First-principles data

Compound	Symmetry	System	Method	Result
Cs2MgI4	I4/mmm	-	PBEsol	C44 2.39 GPa; frequency of the highest optical mode at Γ in the computed cell 189.8 cm-1; Poisson's ratio (Voigt–Reuss–Hill average) 0.325
ZrAuAl	P6_3/mmc	+3% strain along the [11-20] axis, no transverse cell relaxation	HSE06	softest optical mode frequency at q = 0 (negative if unstable) -117.6 cm-1